First-principles data

amorphous In-Ga-Zn oxide (In:Ga:Zn = 2:1:3), Ga atom (bonded to 4 O; 3.38 Å from the defect) at an O vacancy with one H 2.2 Å away (charge -1; as H on metal; the missing O was bonded to 1 Ga and 2 Zn; the metals nearest to the vacant site are In at 1.6 Å, In at 1.8 Å, Ga at 2.5 Å, Zn at 2.6 Å and Zn at 3.2 Å) | DFT (r2SCAN) (remark: such values missed their lab check; a learned potential made the glass; the structure isn't a minimum in HSE06; metals trap two of the electrons, and in HSE06 such forms are almost never as stable as charge +1; includes a lasting rearrangement of the glass) | C_Q (e²qQ/h) of ⁷¹Ga: 7.4 MHz | EFG asymmetry parameter η: 0.48
amorphous In-Ga oxide (In:Ga = 2:1), Ga atom (bonded to 5 O at 1.84 to 2.11 Å), defect-free, quenched sample 5 | LAK on r2SCAN geometries (remark: such values missed their lab check; a learned potential made the glass) | C_Q (e²qQ/h) of ⁷¹Ga: 18.0 MHz
amorphous Ga2O3, Ga atom (bonded to 5 O at 1.90 to 1.93 Å), quenched sample no. 7, free of defects | r2SCAN with semicore states (remark: such values missed their lab check; a learned potential made the glass) | C_Q (e²qQ/h) of ⁷¹Ga: -16.6 MHz
amorphous multicomponent oxide with In, Ga and Zn cations in a mole ratio of 1:1:2, Ga atom (neighbours O at 1.90, 2.00, 2.03, 2.09 and 2.17 Å; H at 1.72 Å; nearest metal In at 2.93 Å; 1.72 Å from the defect) at interstitial H (charge -1; as H on metal; nearest metals Ga at 1.7 Å, Zn at 2.2 Å, In at 2.2 Å, Zn at 2.8 Å and In at 3.1 Å) | DFT (r2SCAN) (remark: such values missed their lab check; a learned potential made the glass; usually not the lowest form at this charge; the sign means little, as η is near 1) | C_Q (e²qQ/h) of ⁷¹Ga: 22.0 MHz | EFG asymmetry parameter η: 0.95
amorphous multicomponent oxide with In, Ga and Zn cations in a mole ratio of 2:3:1, Ga atom (neighbours O at 1.84, 1.84 and 1.85 Å; H at 1.62 Å; nearest metal Ga at 3.11 Å; 1.62 Å from the defect) at an O vacancy holding one H (charge +1; as H on metal; the missing O was bonded to 1 In and 2 Ga; nearest metals Ga at 1.8 Å, In at 2.2 Å, Ga at 2.5 Å, Ga at 3.4 Å and Ga at 3.8 Å) | LAK on r2SCAN geometries (remark: such values missed their lab check; a learned potential made the glass) | C_Q (e²qQ/h) of ⁷¹Ga: 8.4 MHz | EFG asymmetry parameter η: 0.49
a-In-Ga-O (cation ratio In:Ga = 1:5), Ga atom (bonded to 5 O; 2.36 Å from the defect) at an O vacancy holding one H (charge +1; as H on metal; the missing O was bonded to 3 Ga; nearest metals Ga at 1.9 Å, Ga at 2.1 Å, Ga at 2.4 Å, Ga at 3.4 Å and Ga at 3.6 Å) | HSE06 on r2SCAN geometries (remark: such values missed their lab check; a learned potential made the glass; includes a lasting rearrangement of the glass) | C_Q (e²qQ/h) of ⁷¹Ga: 33.5 MHz
low-density amorphous structure of InGaZnO4 at 4.75 grams per cubic centimetre, Ga atom (bonded to 4 O; 3.12 Å from the defect) at an O vacancy (charge +2; the missing O was bonded to 2 Ga and 2 Zn; nearest metals Ga at 1.7 Å, Zn at 2.1 Å, Ga at 2.5 Å, Zn at 2.7 Å and Ga at 3.1 Å) | DFT (r2SCAN) (remark: such values missed their lab check; a learned potential made the glass; includes a lasting rearrangement of the glass; the sign means little, as η is near 1) | C_Q (e²qQ/h) of ⁷¹Ga: -8.7 MHz | EFG asymmetry parameter η: 0.95
amorphous multicomponent oxide with In, Ga and Zn cations in a mole ratio of 1:3:6, Ga atom (bonded to 4 O; to 5 O without the defect; 3.11 Å from the defect) at an O vacancy holding two H (charge +2; as one H on metal and a hydroxyl; the missing O was bonded to 3 In and 1 Zn; nearest metals In at 2.2 Å, In at 2.4 Å, Zn at 2.5 Å, In at 3.1 Å and In at 3.2 Å) | LAK on r2SCAN geometries (remark: such values missed their lab check; a learned potential made the glass) | C_Q (e²qQ/h) of ⁷¹Ga: -19.4 MHz